Q: What does OFR2 give for a neutral H interstitial in NpB2 (P6/mmm) (24-atom cell, B-rich) (remark: doubtful: it includes the strain energy of another functional's geometry)?
A: The formation energy E_f is 0.9 eV.

Q: What does hybrid DFT (HSE06) give for a sodium-on-gold substitution (NaAu) in A15 Ti3Au (1 in 8)?
A: The density of electronic states g(E) within roughly 0.4 eV on either side of the Fermi level is 0.628 states/eV per atom.

Task: estimate the DFT (r2SCAN) result for W substituting for Pd (site 2 of 2) in D024 TiPd3 (P63/mmc) (1 in 36).
Answer: unit-cell parameter a 5.515 Å, cell parameter along the c axis 8.989 Å, average bond length at the dopant site (12 nearest neighbors) 2.750 Å and change in cell volume per atom 0.385 %

Q: What does DFT (PBEsol) give for Rb9BaCu2Sb4 (No. 1) (middle pair) (remark: doubtful: the reference from which the result counts may be unsound)?
A: The pair interaction energy (negative = attractive) is -0.624 eV.

Task: estimate the r²SCAN+D3(BJ) result for a two-dimensional crystal of CuSO4 (No. 11) (1 layer) (remark: not the ground state).
Answer: IP 7.7 eV

Q: What does r²SCAN+rVV10 give for AuCoF6 (No. 2)?
A: The unit-cell parameter a is 4.854 Å, the lattice parameter b is 4.951 Å, the cell parameter along the c axis is 5.340 Å, the crystal density is 5.900 g/cm^3, the mean distance to the closest neighbouring atom is 1.874 Å and the mean interlayer d-spacing is 4.017 Å.

Q: What does HSE12 give for the neutral platinum vacancy (VPt) (5-fold site) in Zr2Pt3NiSi4 (No. 115) (40-atom cell)?
A: The density of electronic states g(E) within roughly 0.4 eV on either side of the Fermi level is 0.241 states/eV per atom.

Task: estimate the OFR2 result for L12 VRh3.
Answer: calculated band gap 0.0 eV

Q: What does HLE17 give for the (10-10) surface of SrMgAl4 (P6/mmm) (16.1 Å film)?
A: The calculated band gap is 0.0 eV.

Task: estimate the MS1 result for a tellurium-on-bismuth substitution (TeBi) (site 2 of 2) in LaY5Bi6 (No. 12) (1 in 18) (remark: doubtful: it includes the strain energy of another functional's geometry).
Answer: substitution energy -1.1 eV

Q: What does hybrid DFT (HSE06) give for the (010) surface of GaAl3P2Sb2 (Cm) (4.1 Å film)?
A: The calculated lowest direct band-gap energy E_dir is 2.521 eV.

Q: What does hybrid DFT (HSE06) give for Rb2CdSnTe4 (No. 121)?
A: The V/N is 38 Å³/atom.